Simulation summary

formula & symmetry & case & method & remark & result \\
\hline
CoNi$_4$Si$_{10}$ & I4/mmm, No. 139 & -2% isotropic strain within the (001) plane & LDA & - & electronic DOS in a window of about ±0.4 eV centered on the Fermi energy 0.245 states/eV per atom \\
ZnFe$_2$S$_4$ & Fd$\bar{3}$m, No. 227 & - & revPBE & doubtful & electronic DOS in a window of about ±0.4 eV centered on the Fermi energy 0.741 states/eV per atom; spin polarization P close to the Fermi level -84.27 % \\
Ti$_2$CN & Cmmm, No. 65 & [100]–[010] shear strain: +4.5% & PBE & - & electronic DOS in a window of about ±0.4 eV centered on the Fermi energy 0.315 states/eV per atom; energy relative to the unstrained structure 13.19 meV per atom; shear component of the stress tensor 9.427 GPa \\
monoclinic RhBi$_2$ & - & - & r2SCAN & - & electronic DOS in a window of about ±0.4 eV centered on the Fermi energy 0.314 states/eV per atom \\
FeCr$_2$O$_4$ & Fd$\bar{3}$m, No. 227 & under uniaxial strain of +1% in the [110] direction & PBEsol & doubtful & electronic DOS in a window of about ±0.4 eV centered on the Fermi energy 0.451 states/eV per atom; spin polarization P close to the Fermi level 86.17 % \\
SrLaCuO$_4$ & Cmmm, No. 65 & - & PBEsol & doubtful: the average over energy may be far from the value at the Fermi level itself, and can even change the other way & electronic DOS in a window of about ±0.4 eV centered on the Fermi energy 0.259 states/eV per atom \\
Sn$_3$Si$_3$C$_2$Ge$_4$ & Pmm2, No. 25 & +1% isotropic strain within the (100) plane & r2SCAN & - & electronic DOS in a window of about ±0.4 eV centered on the Fermi energy 0.125 states/eV per atom; energy relative to the unstrained structure 2.022 meV per atom; average in-plane stress (σ$_{xx}$ + σ$_{yy}$)/2 (tensile > 0) 1.652 GPa \\
Ni$_2$GeO$_4$F$_2$ & Pnma, No. 62 & - & vdW-DF-C09 & - & electronic DOS in a window of about ±0.4 eV centered on the Fermi energy 0.335 states/eV per atom; spin polarization P close to the Fermi level 42.77 %; max. atomic spin moment m$_s$ 0.743 Bohr magnetons \\